Simulation summary

MACE-MPA-0+D3(BJ) (machine-learned potential) run on rhombohedral BiAsSeTe2 (space group R3m, No. 160) finished: E_f = -0.17 eV/atom
rev-vdW-DF2 run on monoclinic W2NbTaSe6S2 (space group Pm, No. 6) (remark: doubtful: it includes the strain energy of another functional's geometry) finished: energy of mixing ΔE_mix (reference states: TaNbW2Se8 and TaNbW2S8, both in space group Pmm2) = 1.538 meV/atom
r2SCAN run on rhombohedral TlLuSe2 (space group R-3m, No. 166), neutral O in an interstitial position, 28-atom cell, from the pure elements finished: defect formation enthalpy ΔH_f = -1.04 eV
SCAN run on cristobalite-type germanium dioxide (space group P4_12_12, No. 92), (001) face, 18.0 Å film (remark: doubtful: it includes the strain energy of another functional's geometry) finished: surface energy = 1.71 J m-2
SCAN run on GaAl3Sb2As2 (space group Pm) (remark: doubtful: it includes the strain energy of another functional's geometry) finished: E_f = -0.34 eV/atom
HSE06@PBE run on NbS2Cl2 (space group C2/m), sheet, 2 layers finished: computed E_gap = 2.38 eV [experiment: bulk NbS2Cl2 (C2/m): band gap 1.89 eV (single crystal, 298 K, indirect, optical absorption)]
PBEsol run on monoclinic In5P3Sb2 (space group Cm, No. 8) finished: cell volume per atom = 28.8 Å^3/atom
PBE run on ScAsSeTe2, nanosheet (remark: doubtful) finished: valence band maximum below the vacuum level = 5.65 eV